Computed values

| Compound | System | Functional | Remark | Result |
|---|---|---|---|---|
| free-standing (110) film of 7 cation layers cut from zinc blende (F-43m) GaN | indices based on a 4.5 × 4.5 × 4.5 Å unit cell, bare surfaces | HSE06 on r²SCAN+rVV10 geometries | not checked against measurements | surface energy per unit area (mean of both faces) 1.93 J m-2; ΔE vs. bulk WZ (P63mc) 511.6 meV per cation; energy of the crystal that it was cut from relative to the bulk wurtzite (P63mc) phase 18.1 meV per cation; absolute value of the vacuum-level discontinuity across the film 0.00 eV |
| freestanding (111)-oriented nonpolar Pbcn HfO2 thin film with a thickness of 4 cation layers | indices based on a 4.9 × 5.7 × 5.2 Å unit cell, bare surfaces | PBEsol on r²SCAN+rVV10 geometries | not checked against measurements; it may have no barrier to the lower form; only metastable | surface energy per unit area (mean of both faces) 1.37 J m-2; ΔE_tot w.r.t. the bulk P21/c phase 648.7 meV per cation; absolute value of the vacuum-level discontinuity across the film 0.00 eV |
| free-standing (100) slab of antipolar orthorhombic (Pbca) Hf0.5Zr0.5O2 with 5 cation layers | orientation given in the axes of a 10.0 × 5.2 × 5.1 Å cell, Hf planes alternating with Zr planes, both faces clean | LDA on r²SCAN+rVV10 geometries | not checked against measurements | surface energy per unit area (mean of both faces) 2.18 J m-2; ΔE_tot w.r.t. the bulk P21/c phase 749.7 meV per cation; E(parent bulk) − E(monoclinic P21/c bulk) 26.8 meV per cation; absolute value of the vacuum-level discontinuity across the film 0.30 eV |
| free-standing β-Ga2O3 (100) slab (C2/m phase) with 6 cation layers | indices based on a 12.2 × 3.0 × 5.8 Å unit cell, 2×1 supercell, coverage of 2 HCl per 35 Å² on each side | one-shot HSE06 on r²SCAN+rVV10 orbitals and geometries | not checked against measurements | surface energy per unit area (mean of both faces, relative to the crystal and free HCl at 0 K) -0.08 J m-2; energy relative to the bulk β (C2/m) phase and free HCl at 0 K -14.8 meV per cation; E_ads per HCl on the clean slab (negative if exothermic) -0.682 eV |